formula	space group	case	functional	remark	result
MoSi2	I4/mmm	free-standing (101) nanofilm (thickness 1.19 nm), 12 atomic layers, Si termination top and bottom, bulk-truncated d12(Si–Mo) = 0.99 Å, ordered F adatoms (7.4 nm⁻²) on the top face only	r2SCAN meta-GGA	this method missed its lab check on elements' work functions	average work function of the top and bottom surfaces 4.93 eV
I/W(110) with 4.7 I atoms nm⁻² adsorbed on the originally clean surface	-	lateral cell area of 0.85 nm²	r²SCAN+rVV10	this method missed its lab check on level shifts	Φ 4.04 eV; modification-induced work function change, ΔΦ -0.89 eV
Au	Fm-3m	free-standing (111) nanofilm (thickness 5 nm), 21-layer slab	RPBE on rescaled r²SCAN geometries	this method missed its lab check on elements' work functions	work function Φ 4.97 eV
Br/Al(100) with 6.3 Br atoms nm⁻² adsorbed on the originally clean surface	-	lateral cell area of 1.27 nm²	rev-vdW-DF2//r²SCAN+rVV10	a rebuilt layer, which a real surface needn't reach; r2SCAN+rVV10 missed its lab check on level shifts	Φ 5.59 eV; modification-induced work function change, ΔΦ 1.15 eV